{"compound": "BaTl3", "space_group": "Cmcm, No. 63", "method": "r²SCAN", "plasma frequency [eV]": 4.36, "rms Fermi velocity [×10⁵ m/s]": 7.04, "resistivity times mean free path [×10⁻¹⁶ Ω m²]": 19.8, "lowest plasma frequency [eV]": 1.72, "highest plasma frequency [eV]": 5.60, "resistivity times mean free path along best axis [×10⁻¹⁶ Ω m²]": 11.8}
{"compound": "La2GeWO8", "space_group": "I-4, No. 82", "method": "r²SCAN", "distance to the next valence band [eV]": 0.00}
{"compound": "K4LaPu3O12", "space_group": "I4/mmm, No. 139", "method": "r²SCAN", "theoretical band gap [eV]": 0.59}
{"compound": "LiSrCuO2", "space_group": "P2/c, No. 13", "method": "r2SCAN shifted to the HSE06 gap", "refractive index at long wavelengths": 2.03, "electronic permittivity": 4.11, "refractive index at 589 nm": 2.10, "birefringence at long wavelengths": 0.114, "birefringence at 589 nm": 0.156, "Abbe number": 18}
{"compound": "C13H14N2", "space_group": "P-1, No. 2", "method": "r2SCAN+rVV10", "electrons per atom (filled shells, C 2p)": 2.8, "band centre from the valence band top (filled shells, C 2p) [eV]": -5.24, "electrons per atom (filled shells, H 1s)": 0.7, "band centre from the valence band top (filled shells, H 1s) [eV]": -5.97, "electrons per atom (filled shells, N 2p)": 3.7, "band centre from the valence band top (filled shells, N 2p) [eV]": -5.01}
{"compound": "NaCuPtO4", "space_group": "C2/m, No. 12", "method": "r2SCAN+U", "energy above hull [meV/atom]": 24, "density [g/cm³]": 6.77, "formation energy with spin-orbit coupling [eV/atom]": -1.000}
{"compound": "C22H24Cd2N10O12S2", "space_group": "P-1, No. 2", "method": "r2SCAN+rVV10", "volume [Å³ per atom]": 10.5}
{"compound": "Ag2(SO4)F", "space_group": "C2, No. 5", "method": "r2SCAN+rVV10", "remark": "metallic, and in good metals electrons carry most of the heat", "bulk over shear modulus": 2.85, "longitudinal sound speed [km/s]": 4.21, "transverse sound speed [km/s]": 2.06, "mean sound speed [km/s]": 2.31, "Debye temperature [K]": 297, "minimum lattice thermal conductivity [W/(m K)]": 0.86}
{"compound": "LiAgHfSe3", "space_group": "P21/m, No. 11", "method": "r²SCAN", "distance to the next valence band [eV]": 0.03}
{"compound": "Tb2Pd2Pb", "space_group": "P4/mbm, No. 127", "method": "r²SCAN", "colour CIELAB (L*)": 75, "colour CIELAB (a*)": 3, "colour CIELAB (b*)": -3, "colour CIELAB (C*)": 4}
{"compound": "La3TiO6", "space_group": "Cmc21", "method": "r2SCAN+U", "electrons per atom (filled shells, O 2p)": 4.8, "band centre from the valence band top (filled shells, O 2p) [eV]": -4.70}
{"compound": "Dy2Cu2In", "space_group": "P4/mbm, No. 127", "method": "r²SCAN", "states at the Fermi level per eV per atom of its element (Dy 5d)": 1.12, "states at the Fermi level per eV per atom of its element (Cu 3d)": 0.095, "states at the Fermi level per eV per atom of its element (In 5s)": 0.023, "states at the Fermi level per eV per atom of its element (In 5p)": 0.54}